rev-vdW-DF2 gives Zn(C2H5)2Cl* dissociation into Zn(C2H5)Cl* and C2H5* on W(110) (remark: the path may not begin at the reactant's pose; a reactant or product has no intact minimum; further bonds break past the saddle) a Zn-C distance in the transition state (breaking bond) of 2.35 Å, a magnitude of the transition state's imaginary frequency (rigid slab) of 23 cm-1, a net Bader charge on the adsorbate in the transition state of -0.49 e and a zero-point correction to the forward barrier of 0.00 eV.